AlAsBiGa (space group P3m1), on the lattice of GaAlAsSb; r2SCAN; density of states within about 0.2 eV of the Fermi level 0.057 states/eV per atom
As2Rh3 (space group P-3m1); r2SCAN; density of states within about 0.2 eV of the Fermi level 1.029 states/eV per atom
ordered In0.25Al0.75 (space group C2/m); SCAN; density of states within about 0.2 eV of the Fermi level 0.411 states/eV per atom; mean Fermi velocity 12.73 10⁵ m/s
In2Ir (space group I4/mcm); HSE06; density of states within about 0.2 eV of the Fermi level 0.475 states/eV per atom; shear modulus (Hill average) 46.74 GPa; Young's modulus (Hill average) 117.6 GPa; elastic constant C11 135.6 GPa; elastic constant C12 86.62 GPa; elastic constant C13 30.79 GPa
CHf2 (space group P-31m); PBEsol; density of states within about 0.2 eV of the Fermi level 0.833 states/eV per atom
Mg5PdAl (space group P4/mmm), on the lattice of Mg5PdIn; revTPSS; density of states within about 0.2 eV of the Fermi level 0.342 states/eV per atom
iron chromium sulfide (space group C2/m), at 3 GPa; AM05; density of states within about 0.2 eV of the Fermi level 0.723 states/eV per atom
CoNi3 (space group R-3m); OFR2; density of states within about 0.2 eV of the Fermi level 1.175 states/eV per atom; mean Fermi velocity 3.072 10⁵ m/s; spin polarisation near the Fermi level -73.12 %; largest spin moment on one atom 1.733 μB [lab value: CoNi3 (Fm-3m): ordered moment = 1.9 μB (for Co, neutron diffraction)]
AgAu2In2Sn3 (space group P-4m2); PBEsol; density of states within about 0.2 eV of the Fermi level 0.414 states/eV per atom
ordered Sn0.5Si0.125Ge0.375 (space group R3m); r²SCAN+rVV10; density of states within about 0.2 eV of the Fermi level 0.100 states/eV per atom
RuW2 (space group Cmmm); HSE06; density of states within about 0.2 eV of the Fermi level 0.556 states/eV per atom
BiHMgPb (space group P4/nmm), on the lattice of BaMgBiH; LDA; density of states within about 0.2 eV of the Fermi level 0.155 states/eV per atom
ordered ScW0.5Mo0.5 (space group P4mm); LDA; density of states within about 0.2 eV of the Fermi level 0.764 states/eV per atom; mean Fermi velocity 3.475 10⁵ m/s
Ca2Cu3Si (space group R-3m); vdW-DF2; density of states within about 0.2 eV of the Fermi level 0.508 states/eV per atom
NiPd2Ta (space group P4/mmm), -3.6% biaxial strain in the (001) plane; r2SCAN; density of states within about 0.2 eV of the Fermi level 1.245 states/eV per atom; mean Fermi velocity 1.963 10⁵ m/s; spin polarisation near the Fermi level 47.20 %; largest spin moment on one atom 0.280 μB; energy relative to the unstrained cell 42.35 meV/atom; mean in-plane stress, positive in tension -13.78 GPa
CuHfSn (space group P63mc), on the lattice of CuTiSn; PBEsol; density of states within about 0.2 eV of the Fermi level 0.291 states/eV per atom; Drude plasma energy (mean over directions) 3.421 eV; Drude plasma energy (in the basal plane) 2.235 eV; Drude plasma energy (along c) 5.012 eV; resistivity times mean free path, ρλ (mean over directions) 21.69 10⁻¹⁶ Ω m²; resistivity times mean free path, ρλ (in the basal plane) 47.82 10⁻¹⁶ Ω m²
AlCu2Ru (space group F-43m); r2SCAN; density of states within about 0.2 eV of the Fermi level 0.361 states/eV per atom; mean Fermi velocity 5.132 10⁵ m/s
CoTa2W (space group Fm-3m), on the lattice of Ta2WRu; mBEEF; density of states within about 0.2 eV of the Fermi level 0.551 states/eV per atom; mean Fermi velocity 4.229 10⁵ m/s; spin polarisation near the Fermi level 46.05 %; largest spin moment on one atom 1.493 μB
V2Fe (space group P-3m1), at 2.5 GPa; HSEsol; density of states within about 0.2 eV of the Fermi level 0.255 states/eV per atom
BMgPdRh2 (space group P4/mmm); r2SCAN; density of states within about 0.2 eV of the Fermi level 0.838 states/eV per atom; Drude plasma energy (mean over directions) 3.908 eV; Drude plasma energy (in the basal plane) 3.991 eV; Drude plasma energy (along c) 3.737 eV; resistivity times mean free path, ρλ (mean over directions) 10.50 10⁻¹⁶ Ω m²; resistivity times mean free path, ρλ (in the basal plane) 9.696 10⁻¹⁶ Ω m²
Eu2Ge6PdPt (space group Amm2); TASK; density of states within about 0.2 eV of the Fermi level 0.516 states/eV per atom; spin polarisation near the Fermi level 39.01 %; largest spin moment on one atom 6.493 μB
CNP2V4 (space group P-3m1); HSE12; density of states within about 0.2 eV of the Fermi level 0.382 states/eV per atom
BaCuGeSr (space group R3m); HISS; density of states within about 0.2 eV of the Fermi level 0.485 states/eV per atom; mean Fermi velocity 3.268 10⁵ m/s
beta-MoB (space group Cmcm), +3.6% biaxial strain in the (100) plane, other dimensions held; WC; density of states within about 0.2 eV of the Fermi level 0.508 states/eV per atom; mean Fermi velocity 5.385 10⁵ m/s
Al2Cr3Mn (space group P4mm), on the lattice of Cr3MnGa2; r²SCAN+SOC; density of states within about 0.2 eV of the Fermi level 0.655 states/eV per atom
CaCuPtSi2 (space group I-4m2); rVV10; density of states within about 0.2 eV of the Fermi level 0.460 states/eV per atom
Mg2NbPd3 (space group P4/mmm), +2% biaxial strain in the (100) plane; optB86b-vdW; density of states within about 0.2 eV of the Fermi level 0.449 states/eV per atom; mean in-plane stress, positive in tension 4.458 GPa
D019 YAl3 (space group P63/mmc); HISS; density of states within about 0.2 eV of the Fermi level 0.271 states/eV per atom
Mn2Sb2Sr (space group P-3m1), -1% biaxial strain in the (0001) plane; r²SCAN+SOC (remark: not the ground state); density of states within about 0.2 eV of the Fermi level 0.614 states/eV per atom; largest spin moment on one atom 4.004 μB; largest orbital moment on one atom, in size 0.023 μB
Al2Bi3In3P2 (space group R3m); GAM; density of states within about 0.2 eV of the Fermi level 0.170 states/eV per atom
Y3AgZn2 (space group P4/mmm); r²SCAN+SOC; density of states within about 0.2 eV of the Fermi level 0.767 states/eV per atom
CaCd2GeSi (space group I4mm); HSE12+SOC; density of states within about 0.2 eV of the Fermi level 0.300 states/eV per atom